Simulation summary

At the r²SCAN+rVV10 level, pseudomorphic Ag on bare TaC(100) shows an equibiaxial mismatch strain ε$_{xx}$ = ε$_{yy}$ relative to the film's own fcc (100) (tensile > 0) of 9.2 % and a lattice mismatch strain of the film against bcc (100) at the same volume per atom (positive if the film is stretched) of -2.7 %.
At the r²SCAN+rVV10 level, W grown pseudomorphically on Pt(110) shows a biaxial strain ε vs. fcc (110) at equal volume per atom (tensile > 0) of -1.4 %.
At the r²SCAN+rVV10 level, Fe grown pseudomorphically on Pd(100) shows an epitaxial strain vs. relaxed bcc (100) of the film material (tension > 0) of -3.6 %.
According to r²SCAN+rVV10, pseudomorphic Cu on clean TiN(100) has an equibiaxial mismatch strain ε$_{xx}$ = ε$_{yy}$ relative to the film's own fcc (100) (tensile > 0) of 18.6 % and a lattice mismatch strain of the film against bcc (100) at the same volume per atom (positive if the film is stretched) of 5.7 %.
At the r²SCAN+rVV10 level, Ti grown pseudomorphically on Re(0001) shows an in-plane biaxial strain relative to the film's own bulk hcp (0001) (positive = tensile) of -6.0 %.
At the r²SCAN+rVV10 level, Ni grown pseudomorphically on Pd(111) shows an equibiaxial mismatch strain ε$_{xx}$ = ε$_{yy}$ relative to the film's own fcc (111) (tensile > 0) of 12.2 %.
At the r²SCAN+rVV10 level, Au grown pseudomorphically on Ru(0001) shows an equibiaxial mismatch strain ε$_{xx}$ = ε$_{yy}$ relative to the film's own fcc (111) (tensile > 0) of -7.0 %.